Calculated properties

Ga3GdNi2 (No. 191)
functional: r2SCAN
mean Bader basin volume (Gd): 17.4 Å³
mean Bader basin volume (Ni): 14.1 Å³
mean Bader basin volume (Ga): 15.8 Å³

ordered Cs0.5K1.5S (No. 115)
functional: r2SCAN+rVV10
mean Bader basin volume (Cs): 39.3 Å³
mean Bader basin volume (K): 24.1 Å³
mean Bader basin volume (S): 46.1 Å³

stannite-type Cu2HgS4Sn
functional: r2SCAN
mean Bader basin volume (Cu): 14.1 Å³
mean Bader basin volume (Hg): 24.2 Å³
mean Bader basin volume (Sn): 19.1 Å³
mean Bader basin volume (S): 24.8 Å³

AgAlY2 (No. 123)
functional: r2SCAN
mean Bader basin volume (Y): 17.5 Å³
mean Bader basin volume (Ag): 29.4 Å³
mean Bader basin volume (Al): 30.7 Å³

C14H10F6N6 (C2/c)
functional: r2SCAN+rVV10
mean Bader basin volume (C): 8.1 Å³
mean Bader basin volume (H): 6.3 Å³
mean Bader basin volume (N): 13.0 Å³
mean Bader basin volume (F): 15.2 Å³

Br4CrH (No. 15)
functional: r2SCAN+U+rVV10
mean Bader basin volume (Cr): 10.1 Å³
mean Bader basin volume (H): 3.7 Å³
mean Bader basin volume (Br): 33.7 Å³

AuBaPtSb2 (No. 11)
functional: r2SCAN+rVV10
mean Bader basin volume (Ba): 25.6 Å³
mean Bader basin volume (Pt): 25.6 Å³
mean Bader basin volume (Au): 25.0 Å³
mean Bader basin volume (Sb): 24.2 Å³

CaGePd (No. 62)
functional: r2SCAN
mean Bader basin volume (Ca): 13.4 Å³
mean Bader basin volume (Pd): 23.9 Å³
mean Bader basin volume (Ge): 22.1 Å³

MgIr2Ge2 (P4/nmm)
functional: r2SCAN
mean Bader basin volume (Mg): 6.7 Å³
mean Bader basin volume (Ir): 24.1 Å³
mean Bader basin volume (Ge): 15.0 Å³

Ge6Os7Yb4 (No. 229)
functional: r2SCAN
mean Bader basin volume (Yb): 13.2 Å³
mean Bader basin volume (Os): 19.3 Å³
mean Bader basin volume (Ge): 15.9 Å³

Cl4I2Rb2U (No. 139)
functional: r2SCAN+U
mean Bader basin volume (Rb): 32.5 Å³
mean Bader basin volume (U): 19.5 Å³
mean Bader basin volume (I): 52.9 Å³
mean Bader basin volume (Cl): 37.0 Å³

Ni3ScZn9 (No. 12)
functional: r2SCAN
mean Bader basin volume (Sc): 11.8 Å³
mean Bader basin volume (Ni): 13.3 Å³
mean Bader basin volume (Zn): 14.0 Å³

AsH2Np2Se (No. 164)
functional: r2SCAN
mean Bader basin volume (Np): 19.6 Å³
mean Bader basin volume (As): 25.8 Å³
mean Bader basin volume (H): 6.7 Å³
mean Bader basin volume (Se): 26.0 Å³

V2Ga3Al4 (C2/m)
functional: r2SCAN
mean Bader basin volume (V): 13.2 Å³
mean Bader basin volume (Ga): 17.7 Å³
mean Bader basin volume (Al): 13.1 Å³

Au2Ba3Zn (No. 123)
functional: r2SCAN
mean Bader basin volume (Ba): 28.6 Å³
mean Bader basin volume (Au): 36.8 Å³
mean Bader basin volume (Zn): 35.4 Å³

AgHfS5Sr2 (No. 36)
functional: r2SCAN
mean Bader basin volume (Ag): 19.9 Å³
mean Bader basin volume (Sr): 18.6 Å³
mean Bader basin volume (Hf): 12.6 Å³
mean Bader basin volume (S): 27.7 Å³

B2RuTm (No. 62)
functional: r2SCAN
mean Bader basin volume (Tm): 13.3 Å³
mean Bader basin volume (Ru): 16.6 Å³
mean Bader basin volume (B): 9.1 Å³

C14H18Co2N2O14 (No. 2)
functional: r2SCAN+U+rVV10
mean Bader basin volume (N): 12.8 Å³
mean Bader basin volume (H): 3.2 Å³
mean Bader basin volume (Co): 9.6 Å³
mean Bader basin volume (C): 8.4 Å³
mean Bader basin volume (O): 16.6 Å³

Y4CuIn3 (P4/mmm)
functional: r2SCAN
mean Bader basin volume (Y): 18.1 Å³
mean Bader basin volume (Cu): 25.5 Å³
mean Bader basin volume (In): 34.3 Å³

C16H13Cl2FN2OS (No. 2)
functional: r2SCAN+rVV10
mean Bader basin volume (C): 9.5 Å³
mean Bader basin volume (H): 6.5 Å³
mean Bader basin volume (O): 18.9 Å³
mean Bader basin volume (N): 11.8 Å³
mean Bader basin volume (S): 24.7 Å³
mean Bader basin volume (Cl): 28.7 Å³

La2Rh4Sb3Y (No. 115)
functional: r2SCAN
mean Bader basin volume (La): 22.9 Å³
mean Bader basin volume (Y): 15.6 Å³
mean Bader basin volume (Rh): 22.6 Å³
mean Bader basin volume (Sb): 23.9 Å³

MgNi2IrC (P4/mmm)
functional: r2SCAN
mean Bader basin volume (Mg): 5.3 Å³
mean Bader basin volume (Ni): 12.8 Å³
mean Bader basin volume (Ir): 20.4 Å³
mean Bader basin volume (C): 7.8 Å³

NiRh14Al (P4/mmm)
functional: r2SCAN
mean Bader basin volume (Ni): 10.6 Å³
mean Bader basin volume (Rh): 14.4 Å³
mean Bader basin volume (Al): 5.3 Å³

Ce2Ni7P4 (Pmn21)
functional: r2SCAN
mean Bader basin volume (Ce): 17.9 Å³
mean Bader basin volume (Ni): 11.4 Å³
mean Bader basin volume (P): 15.3 Å³